Calculated properties

* hexagonal GaN, Ga vacancy complexed with H in an interstitial position, net spin 1 μB at charge +1 and 2 μB at charge 0: DD-r2SCAN (remark: the spin is unsure; may be a broken-symmetry spin state; such values missed their lab check) emission FWHM at 0 K for electron capture in charge state +1 0.31 eV
* α-quartz SiO2 (space group P3221), As on Si's site next to interstitial H, net spin 1 μB at charge +1 and 0 μB at charge 0, in a metastable form at charge +1: HSE06 (remark: it has rearranged away from the named sites; one charge is never the lowest (negative U); such values missed their lab check) emission FWHM at 0 K for electron capture in charge state +1 0.58 eV
* beta-Ga2O3 (space group #12), Li incorporated on the Ga sublattice, on the Ga site with 4 O neighbours at a mean 1.84 Å, net spin 1 μB at charge -1 and 0 μB at charge -2, in a metastable form at charge -2: DD-r2SCAN (remark: such values missed their lab check) emission FWHM at 0 K for electron capture in charge state -1 0.62 eV
* diamond (C), F on a lattice site, net spin 0 μB at charge +1 and 1 μB at charge 0: r2SCAN (remark: such values missed their lab check) emission FWHM at 0 K for electron capture in charge state +1 0.24 eV, emission bandwidth at 0 K for hole capture by a center of charge 0 0.20 eV
* monoclinic HfO2 (space group #14), Os incorporated on the Hf sublattice, net spin 1 μB at charge -3 and 0 μB at charge -4, in a metastable form at charge -3: DD-r2SCAN (remark: one charge is never the lowest (negative U); such values missed their lab check) emission FWHM at 0 K for electron capture in charge state -3 0.50 eV
* wurtzite AlN, C incorporated on the N sublattice, net spin 1 μB at charge 0 and 0 μB at charge -1: DD-r2SCAN (remark: this level is far from its measurements; such values missed their lab check) emission FWHM at 0 K for electron capture in charge state 0 0.61 eV, emission bandwidth at 0 K for hole capture by a center of charge -1 0.56 eV
* Si2N2O (space group Cmc21), vacancy of O, net spin 0 μB at charge 0 and 1 μB at charge -1: DD-r2SCAN (remark: such values missed their lab check) emission bandwidth at 0 K for hole capture by a center of charge -1 0.69 eV
* 4H-SiC (space group #186), Ta in an interstitial position, net spin 0 μB at charge +1 and 1 μB at charge 0: HISS (remark: a lower electronic state was found; such values missed their lab check) emission FWHM at 0 K for electron capture in charge state +1 0.26 eV, emission bandwidth at 0 K for hole capture by a center of charge 0 0.31 eV
* 3C-GaP, Ru incorporated on the Ga sublattice, net spin 0 μB at charge +1 and 1 μB at charge 0: HSE06 (remark: such values missed their lab check) emission FWHM at 0 K for electron capture in charge state +1 0.16 eV, emission bandwidth at 0 K for hole capture by a center of charge 0 0.15 eV
* β-Si3N4, Si interstitial, net spin 1 μB at charge -3 and 0 μB at charge -4, in a metastable form at charge -3: HISS (remark: an unsure charge correction; such values missed their lab check) emission bandwidth at 0 K for hole capture by a center of charge -4 0.63 eV
* corundum (Al2O3), P incorporated on the O sublattice, net spin 0 μB at charge +3 and 1 μB at charge +2, in a metastable form at charge +3: DD-r2SCAN (remark: it has rearranged away from the named sites; one charge is never the lowest (negative U); such values missed their lab check) emission FWHM at 0 K for electron capture in charge state +3 0.77 eV, emission bandwidth at 0 K for hole capture by a center of charge +2 0.68 eV
* diamond cubic Si (space group #227), S-vacancy complex, net spin 1 μB at charge +1 and 0 μB at charge 0: DD-r2SCAN (remark: the spin is unsure; a lower electronic state was found; such values missed their lab check) emission FWHM at 0 K for electron capture in charge state +1 0.06 eV, emission bandwidth at 0 K for hole capture by a center of charge 0 0.09 eV